Calculated properties

DFT-r2SCAN gives a neutral La-on-Ni antisite (6-fold site) in LaZrNi8B2 in P6/mmm (36-atom cell) a density of states within about 0.4 eV of the Fermi energy of 0.540 states/eV per atom.
vdW-DF2 predicts that FeNi2W in P4/mmm has a density of states within about 0.4 eV of the Fermi energy of 0.763 states/eV per atom.
r²SCAN+D3(BJ) gives As_Se (site 6 of 6) in Se6TaTe2W3 in P3m1 (substituted fraction x = 1/18) a density of states within about 0.4 eV of the Fermi energy of 0.322 states/eV per atom.
optPBE-vdW gives Cu2NbNi9 in P4/mmm a density of states within about 0.4 eV of the Fermi energy of 1.145 states/eV per atom, a spin polarization P close to the Fermi level of -32.47 % and a maximum atom-resolved spin moment of 0.521 Bohr magnetons.
DFT-PBEsol predicts that neutral Zr_Nb in NbSbZr in I4/mmm (30 atoms/cell) has a density of states within about 0.4 eV of the Fermi energy of 0.552 states/eV per atom.
DFT-r2SCAN predicts that Cl_Se (next to 3 Ag and 1 In) in AgInSe2 in P3m1 (substituted fraction x = 1/18) has a density of states within about 0.4 eV of the Fermi energy of 0.141 states/eV per atom.
DFT-PBEsol gives Cd_Zn in CuO4RhZn in Imma (substituted fraction x = 1/4) a density of states within about 0.4 eV of the Fermi energy of 0.605 states/eV per atom.
DFT (LDA) predicts that IrLiSn4 in Fmmm has a density of states within about 0.4 eV of the Fermi energy of 0.245 states/eV per atom.
r²SCAN+SOC predicts that Pt_Ag (site 2 of 4) in Ag7Cu2 in P-3m1 (substituted fraction x = 1/28) has a density of states within about 0.4 eV of the Fermi energy of 0.262 states/eV per atom.
DFT-PBEsol predicts that neutral Au_Ag (site 3 of 7) in Ag7Au3In2 in P3m1 (48 atoms/cell) has a density of states within about 0.4 eV of the Fermi energy of 0.322 states/eV per atom.
DFT-HSE06 predicts that AgAlPdPt in P4mm has a density of states within about 0.4 eV of the Fermi energy of 0.220 states/eV per atom.
TM predicts that Nb in Im-3m has a density of states within about 0.4 eV of the Fermi energy of 1.462 states/eV per atom.